{"formula": "HfSnO4", "sg": "Cmmm, #65", "xc": "Kwant, on bands from HSE06 with spin-orbit coupling", "remark": "or less", "peak forward tunnelling current [log₁₀ of A/cm²]": -6, "tunnelling current at a reverse bias of 0.3 V [log₁₀ of A/cm²]": -6}
{"formula": "BaSi7P10", "sg": "P1, #1", "xc": "Kwant, on bands from HSE06 with spin-orbit coupling", "remark": "for an indirect gap, without phonons", "peak forward tunnelling current [log₁₀ of A/cm²]": -2.9, "tunnelling resistance at zero bias [log₁₀ of Ω cm²]": 0.4, "tunnelling current at a reverse bias of 0.3 V [log₁₀ of A/cm²]": 2.1}
{"formula": "KMgP", "sg": "P4/nmm, #129", "xc": "Kwant, on bands from HSE06 with spin-orbit coupling", "peak forward tunnelling current [log₁₀ of A/cm²]": -5.3, "tunnelling resistance at zero bias [log₁₀ of Ω cm²]": 3.2, "tunnelling current at a reverse bias of 0.3 V [log₁₀ of A/cm²]": -1.17}
{"formula": "Sr2AuSb", "sg": "Fm-3m, #225", "xc": "Kwant, on bands from HSE06 with spin-orbit coupling", "peak forward tunnelling current [log₁₀ of A/cm²]": 2.8, "tunnelling resistance at zero bias [log₁₀ of Ω cm²]": -4.8, "tunnelling current at a reverse bias of 0.3 V [log₁₀ of A/cm²]": 5.56}
{"formula": "SrSe3", "sg": "Pc", "xc": "Kwant, on bands from HSE06 with spin-orbit coupling", "peak forward tunnelling current [log₁₀ of A/cm²]": 1.74, "tunnelling resistance at zero bias [log₁₀ of Ω cm²]": -3.6, "tunnelling current at a reverse bias of 0.3 V [log₁₀ of A/cm²]": 4.9}
{"formula": "β-GaTe", "case": "donors: 10, acceptors: 10, bias: 0.8", "xc": "Kwant, on bands from HSE06 with spin-orbit coupling", "remark": "or less, for an indirect gap, without phonons", "peak forward tunnelling current [log₁₀ of A/cm²]": -6}
{"formula": "Rb5CuO2S", "sg": "P4/mmm, #123", "case": "plane: (1 0 0), donors: 10, acceptors: 10, bias: 0.3, share: 20", "xc": "Kwant, on bands from HSE06's form (at 20% exact exchange) with spin-orbit coupling", "remark": "or less", "peak forward tunnelling current [log₁₀ of A/cm²]": -6}
{"formula": "CdBeTe2", "sg": "Pna21, #33", "xc": "Kwant, on bands from HSE06 with spin-orbit coupling", "peak forward tunnelling current [log₁₀ of A/cm²]": -2.5, "tunnelling resistance at zero bias [log₁₀ of Ω cm²]": 0.6, "tunnelling current at a reverse bias of 0.3 V [log₁₀ of A/cm²]": 0.43}
{"formula": "Rb2PbO2", "sg": "P-1", "xc": "Kwant, on bands from HSE06 with spin-orbit coupling", "remark": "or less", "peak forward tunnelling current [log₁₀ of A/cm²]": -6}
{"formula": "SrSnTeO6", "sg": "P312", "xc": "Kwant, on bands from HSE06 with spin-orbit coupling", "remark": "or less, for an indirect gap, without phonons", "peak forward tunnelling current [log₁₀ of A/cm²]": -6, "tunnelling current at a reverse bias of 0.3 V [log₁₀ of A/cm²]": -6}